Calculated properties

[transition-state theory on rev-vdW-DF2//r2SCAN+rVV10] Ru (0001), bare, reaction [C8H20NSi]* + Hf(NMe2)4 → NMe2* + [C8H20NSi]Hf(NMe2)3* (Hf(NMe2)4 = tetrakis(dimethylamido)hafnium) at a full inhibitor layer of butyl(dimethylamino)dimethylsilane (bound by SiMe2(nBu)(NMe2) → SiC8H20N* + ½ H2; 1.9 per nm²), less one molecule per cell,, 1.57 nm² cell, gas at 10 Pa (remark: not checked against measurements; from a constrained structure, not a true saddle; the product can fall back, so it assumes a further step that takes 1 s; with estimated vibrations): log10(net TOF / s⁻¹) at 150 °C, without competing reactions = -17.6, log10(net TOF / s⁻¹) at 250 °C, without competing reactions = -15.9, log10(net TOF / s⁻¹) at 350 °C, without competing reactions = -16.6
[r2SCAN+rVV10] amorphous HfO2 with 6.7 OH/nm², reaction O-H* + GaCl3 → O-GaCl2* + HCl at a full inhibitor layer of aniline (bound by aniline + OH* → C6H6N* + H2O; 4.2 per nm²), less one molecule per cell,, 1.19 nm² cell (remark: not checked against measurements; one patch of a glass that a learned potential made): transition-state energy relative to the separated reactants = -0.61 eV, activation energy from the adsorbed state = 0.58 eV, shift of the transition-state energy by the inhibitor, inhibited less uninhibited surface, each at its best site = 0.60 eV, reaction energy to the adsorbed products, relative to the separated reactants = -1.00 eV, ΔE_rxn (separated reactants → separated products) = -0.66 eV
[optB88-vdW//r2SCAN+rVV10] NH2- and H-passivated Si(100)-(2×1) with one of each on every dimer and the NH2 groups lined up on a single side of the row, reaction N-H* + Ru(tmm)(CO)3 → N-Ru(CO)3(tmm·H)* (Ru(tmm)(CO)3 = tricarbonyl(trimethylenemethane)ruthenium), 1.18 nm² cell (remark: not checked against measurements): reaction energy to the adsorbed products, relative to the separated reactants = -0.15 eV
[transition-state theory on optB88-vdW//r2SCAN+rVV10] dried amorphous SiO2, with strained, exposed Si and 1.4 free OH per nm², reaction HfCl4 → HfCl3* + Cl*, 1.45 nm² cell, gas at 10 Pa (remark: r2SCAN+rVV10 missed its lab check on sticking probabilities; one patch of a glass that a learned potential made; other bonds change too; the slab has a lower form; with estimated vibrations): log10 of the rate constant from the adsorbed state in s⁻¹ at 250 °C = 2.6